{"compound": "orthorhombic Sn₇TiO₁₆", "space_group": "Immm, #71", "method": "MPB, on r2SCAN with the gap of HSE06", "shortest wavelength at which a waveguide's dispersion is anomalous [nm]": 631}
{"compound": "hexagonal Mo₂LiN₃", "space_group": "P6₃/mmc, #194", "method": "r2SCAN meta-GGA", "volume [Å³/atom]": 9.6}